DFT results

Task: estimate the r2SCAN result for ZnSr$_2$SiS$_5$ in P2$_1$/c.
Answer: decomposition energy (negative if stable) 43 meV/atom

Q: What does r2SCAN+rVV10 give for molybdenum triselenide in P1?
A: The decomposition energy (negative if stable) is 16 meV/atom and the cohesion energy is 4.08 eV atom⁻¹.

Task: estimate the r2SCAN+rVV10 result for AlTi$_3$P$_4$ in Pm.
Answer: decomposition energy (negative if stable) 81 meV/atom, cohesion energy 5.19 eV atom⁻¹ and density of states at the Fermi energy 0.34 per eV per atom

Task: estimate the r2SCAN+U result for Mo$_{11}$MnBa$_6$Cs$_{12}$O$_{48}$ in P1.
Answer: decomposition energy (negative if stable) 11 meV/atom

Task: estimate the r2SCAN result for Al$_2$GaCo$_2$Mn$_2$SrAs in P4mm.
Answer: decomposition energy (negative if stable) 194 meV/atom

Task: estimate the r2SCAN result for AgCu$_2$Mg in P3.
Answer: decomposition energy (negative if stable) 19 meV/atom

Q: What does r2SCAN give for Cr$_4$NbC$_2$N in R$\bar{3}$m?
A: The decomposition energy (negative if stable) is 116 meV/atom and the density of states at the Fermi energy is 0.36 per eV per atom.

Task: estimate the r2SCAN+rVV10 result for Mn$_2$Y$_2$Te$_5$ in Cm.
Answer: decomposition energy (negative if stable) 23 meV/atom

Q: What does r2SCAN give for Ta$_3$N$_4$ in Pnma?
A: The decomposition energy (negative if stable) is -8 meV/atom and the density of states at the Fermi energy is 0.22 per eV per atom.

Q: What does r2SCAN give for GaCr$_3$ in Pm$\bar{3}$n?
A: The decomposition energy (negative if stable) is 66 meV/atom.

Task: estimate the r2SCAN result for GeNbO in P-421m.
Answer: decomposition energy (negative if stable) 104 meV/atom, cohesion energy 5.84 eV atom⁻¹ and density of states at the Fermi energy 0.24 per eV per atom

Q: What does r2SCAN give for beryllium silicon nitride in Pmc2$_1$?
A: The decomposition energy (negative if stable) is -139 meV/atom.